compound  theory  remark  ΔH of reaction at 298 K [kJ mol⁻¹]
exchange reaction ZrHCl$_3$(g) + SiH$_4$(g) → ZrH$_2$Cl$_2$(g) + SiH$_3$Cl(g)  CCSD(T)//ωB97X-D3(BJ)  not checked against measurements  131.0